Calculated properties

Crystal; Case; Method; Remark; Mean length of the stretching bonds [Å]
H-covered Si(110); band of the Si-H stretch of SiH bonded to Ge and two Si (one mode per cell) at the reacting site after the step H* + H* → H2(g) (at two bonded surface atoms (Si-H and Ge-H)), 1.3 nm² cell; DFT (PBEsol); the product may have lower forms; 1.512
α-cristobalite SiO2(101) with 2.4 OSiMe3 and 2.4 OH per nm²; band of the symmetric C-H stretch of CH3 bonded to Si (12 modes per cell), 1.6 nm² cell; DFT (PBEsol); one of several forms of this termination; 1.104
OH-terminated α-Al₂O₃(0001) with 15.3 bridging OH nm⁻²; "band of the antisymmetric Mo-F stretch of F bonded to Mo (mixed with the skeletal bend at Al bonded to six O; one mode per cell) at the reacting site after the step O-H* + O-MoF5* → (O)2MoF4* + HF (earlier: MoF6 binds at O-H and loses F as HF), 1.4 nm² cell"; DFT (PBEsol); the product may have lower forms; 1.928
β-Si₃N₄(0001) covered with OH (6.0 nm⁻²) and NH (6.0 nm⁻²); band of the antisymmetric Si-N stretch of NH bonded to two Si (one mode per cell), 1.5 nm² cell; DFT (PBEsol); -; 1.731